First-principles data

Crystal; Space group; System; Theory; Remark; Principal HFCC A(⁷³Ge), smallest in magnitude [MHz]; Principal HFCC A(⁷³Ge), intermediate in magnitude [MHz]; Principal component of A(⁷³Ge) with the largest absolute value [MHz]
diamond-cubic germanium; #227; S_Ge-In_Ge pair, at the measured lattice, charge 0, spin 1/2, about C3v symmetry, nucleus: Ge with 4 Ge at 2.45 to 2.46 Å, 3.92 Å from the atom with the most spin, mean of 6 alike; DFT-HSE06; "the cell is far too small for this state; sensitive to the k-mesh; rough, as it's sensitive to the k-mesh; the isotropic part lacks core polarization"; -19.4; -19.9; -21.3
rutile GeO2; P42/mnm; Ir on Ge's site, charge 0, spin 1/2, about D2h symmetry, nucleus: Ge with 6 O at 1.88 to 1.91 Å, 3.44 Å from the atom with the most spin, mean of 4 alike; DFT-HSE06; the isotropic part lacks core polarization; 0.80; 0.89; 0.96